Computed values

Q: What does DFT (r2SCAN) give for BN (F-43m) (+3% biaxial strain in the (111) plane)?
A: The energy relative to the unstrained cell is 32.49 meV/atom and the mean in-plane stress, positive in tension is 28.17 GPa.